First-principles data

amorphous In-Ga-Zn-O (In:Ga:Zn = 2:3:1), O atom (bonded to 3 In and 1 Zn; to 2 In and 1 Zn without the defect; 3.15 Å from the defect) at interstitial H (charge -1; as H on metal; nearest metals In at 2.0 Å, In at 2.0 Å, Ga at 2.6 Å, Zn at 3.2 Å and In at 3.3 Å)
functional: r2SCAN meta-GGA
remark: not checked against measurements; a learned potential made the glass; usually not the lowest form at this charge; without the cell's charged background, about 0.2 eV higher per unit of positive charge; with the core hole its sign may differ
initial-state oxygen 1s core-electron binding energy minus its mean value in the film without defects: 0.24 eV
initial-state oxygen 1s core-electron binding energy minus that of the same atom without the defect: -0.07 eV

amorphous indium zinc oxide with an atomic In:Zn ratio of 1:3, O atom (bonded to 2 In and 2 Zn; 2.52 Å from the defect) at an O vacancy (charge +2; the missing O was bonded to 1 In and 4 Zn; nearest metals Zn at 2.0 Å, Zn at 2.1 Å, Zn at 2.3 Å, In at 2.4 Å and Zn at 3.0 Å)
functional: r2SCAN meta-GGA
remark: not checked against measurements; a learned potential made the glass; includes a lasting rearrangement of the glass; without the cell's charged background, about 0.2 eV higher per unit of positive charge; with the core hole its sign may differ
initial-state oxygen 1s core-electron binding energy minus its mean value in the film without defects: 0.22 eV
initial-state oxygen 1s core-electron binding energy minus that of the same atom without the defect: 0.41 eV

amorphous indium zinc oxide with an atomic In:Zn ratio of 5:1, O atom (bonded to 4 In; 2.99 Å from the defect) at an O vacancy with one H 2.3 Å away (charge -1; as H on metal; the missing O was bonded to 1 In and 2 Zn; the metals nearest to the vacant site are Zn at 1.5 Å, Zn at 1.6 Å, In at 1.8 Å, In at 3.0 Å and In at 3.7 Å)
functional: r2SCAN meta-GGA
remark: not checked against measurements; a learned potential made the glass; it may ionize in a larger cell; metals trap two of the electrons, and in HSE06 such forms are almost never as stable as charge +1; without the cell's charged background, about 0.2 eV higher per unit of positive charge; with the core hole its sign may differ
initial-state oxygen 1s core-electron binding energy minus its mean value in the film without defects: 0.36 eV
initial-state oxygen 1s core-electron binding energy minus that of the same atom without the defect: 0.13 eV

amorphous gallium zinc oxide with an atomic Ga:Zn ratio of 1:2, O atom (bonded to 2 Ga and 1 Zn; 3.74 Å from the defect) at interstitial H (charge -1; as a hydroxyl; nearest metals Zn at 2.5 Å, Ga at 2.5 Å, Zn at 2.6 Å, Ga at 2.7 Å and Zn at 2.8 Å)
functional: r2SCAN meta-GGA
remark: not checked against measurements; a learned potential made the glass; it may ionize in a larger cell; metals trap two of the electrons, and in HSE06 such forms are almost never as stable as charge +1; without the cell's charged background, about 0.2 eV higher per unit of positive charge; with the core hole its sign may differ
initial-state oxygen 1s core-electron binding energy minus its mean value in the film without defects: 0.25 eV
initial-state oxygen 1s core-electron binding energy minus that of the same atom without the defect: 0.03 eV

amorphous In-Ga-Zn oxide (In:Ga:Zn = 3:2:1), O atom (bonded to 2 In and 2 Ga; 3.71 Å from the defect) at an O vacancy holding two H (charge 0; as two H on metals; the missing O was bonded to 2 In and 1 Ga; nearest metals Ga at 2.0 Å, In at 2.0 Å, In at 2.2 Å, Ga at 3.2 Å and Ga at 3.4 Å)
functional: r2SCAN meta-GGA
remark: not checked against measurements; a learned potential made the glass; with the core hole its sign may differ
initial-state oxygen 1s core-electron binding energy minus its mean value in the film without defects: 0.21 eV
initial-state oxygen 1s core-electron binding energy minus that of the same atom without the defect: -0.08 eV

amorphous gallium zinc oxide with an atomic Ga:Zn ratio of 5:1, O atom (bonded to 1 Ga and 2 Zn; 3.92 Å from the defect) at an O vacancy (charge +2; the missing O was bonded to 2 Ga and 1 Zn; nearest metals Ga at 2.0 Å, Ga at 2.1 Å, Zn at 2.5 Å, Ga at 3.6 Å and Zn at 3.7 Å)
functional: r2SCAN meta-GGA
remark: not checked against measurements; a learned potential made the glass; without the cell's charged background, about 0.2 eV higher per unit of positive charge; with the core hole its sign may differ
initial-state oxygen 1s core-electron binding energy minus its mean value in the film without defects: -0.36 eV
initial-state oxygen 1s core-electron binding energy minus that of the same atom without the defect: 0.04 eV

amorphous Ga-Zn oxide (Ga:Zn = 2:1), O atom (bonded to 1 Ga and 2 Zn; 3.18 Å from the defect) at an O vacancy (charge 0; the missing O was bonded to 3 Ga; nearest metals Ga at 1.4 Å, Ga at 1.9 Å, Ga at 2.7 Å, Zn at 3.2 Å and Ga at 3.5 Å)
functional: r2SCAN meta-GGA
remark: not checked against measurements; a learned potential made the glass; with the core hole its sign may differ
initial-state oxygen 1s core-electron binding energy minus its mean value in the film without defects: -0.62 eV
initial-state oxygen 1s core-electron binding energy minus that of the same atom without the defect: -0.19 eV

amorphous In-Zn oxide (In:Zn = 1:1), O atom (bonded to 1 In and 3 Zn; 2.65 Å from the defect) at interstitial H (charge -1; as a hydroxyl; nearest metals Zn at 2.4 Å, Zn at 2.5 Å, Zn at 2.8 Å, Zn at 2.8 Å and Zn at 2.8 Å)
functional: r2SCAN meta-GGA
remark: not checked against measurements; a learned potential made the glass; it may ionize in a larger cell; metals trap two of the electrons, and in HSE06 such forms are almost never as stable as charge +1; without the cell's charged background, about 0.2 eV higher per unit of positive charge; with the core hole its sign may differ
initial-state oxygen 1s core-electron binding energy minus its mean value in the film without defects: -0.62 eV
initial-state oxygen 1s core-electron binding energy minus that of the same atom without the defect: -0.43 eV